r²SCAN gives orthorhombic Ni₁₄PtAl (Amm2) a nearest neighbours (Ni–Ni) of 2.44 Å and a nearest neighbours (Pt–Al) of 2.49 Å.
r2SCAN+rVV10 predicts that orthorhombic Y₄IrTe₃ (Cmmm) has a nearest neighbours (Y–Ir) of 2.79 Å and a nearest neighbours (Y–Te) of 3.05 Å.
r²SCAN gives monoclinic Ba₆AuIn₂ (P2₁/c) a nearest neighbours (Ba–Au) of 3.23 Å and a nearest neighbours (Ba–In) of 3.56 Å.
r²SCAN gives monoclinic RbAg₂HfF₈ (C2/m) a nearest neighbours (Hf–F) of 2.00 Å, a nearest neighbours (Ag–F) of 2.13 Å and a nearest neighbours (Rb–F) of 2.72 Å.
r²SCAN predicts that AgZrO(AsO4) (C2/c) has a nearest neighbours (As–O) of 1.69 Å, a nearest neighbours (Zr–O) of 2.02 Å and a nearest neighbours (Ag–O) of 2.26 Å.
r²SCAN predicts that Ti3CuN (Pm-3m) has a nearest neighbours (Ti–N) of 2.03 Å and a nearest neighbours (Ti–Cu) of 2.87 Å.
r²SCAN predicts that cubic RuPtCuSi (F4̄3m) has a nearest neighbours (Pt–Cu) of 2.55 Å, a nearest neighbours (Ru–Cu) of 2.55 Å and a nearest neighbours (Ru–Si) of 2.55 Å.
r2SCAN+rVV10 predicts that rhombohedral Ba₂Ag₂Br (R3̄m) has a nearest neighbours (Ag–Ag) of 2.73 Å, a nearest neighbours (Ba–Ag) of 3.45 Å and a nearest neighbours (Ba–Br) of 3.50 Å.